Computed values

## clean α-Al2O3(0001) surface, surface Al atom (bonded to 3 O, and to O of the adsorbate; 0.3 Å above the adsorbate-free surface's top heavy atom) beside reacted hexafluoroacetylacetone (enol) (split into C5HF6O2 (on Al) and H (on O)), surface concentration Γ = 0.73 nm⁻²
r²SCAN ΔSCF on r²SCAN+rVV10 geometries results
remark: its lab check passed, but had no case like this; other products may be lower
Al 2p3/2 binding energy shift relative to the substrate peak: 0.23 eV
Al 2p3/2 initial-state shift vs. the substrate line: -0.11 eV
ΔBE_final(Al 2p3/2) vs. substrate peak: 0.34 eV